Calculations on the cubic ZnLi₂Si(110) surface (F4̄3m) (8.5 Å film) with optPBE-vdW yield a workfunction of 3.27 eV.
Calculations on the hexagonal Fe₆Ge₂P(101̄0) surface (P6̄2m) (5.5 Å film) with hybrid DFT (HSE06) yield a workfunction of 4.54 eV.
Calculations on the monoclinic Mo₂TaSi₆(110) surface (C2/m) (8.5 Å film) with DFT-PBEsol yield a workfunction of 4.71 eV.
With r2SCAN+SOC, we obtain for the tetragonal InAgAu(110) surface (I4mm) (12.6 Å film) a workfunction of 4.51 eV.